According to r2SCAN+rVV10, the cesium sodium plutonium chloride Cs3NaPu2Cl9 (P-3m1, trigonal) has an E_form of -2.40 eV/atom.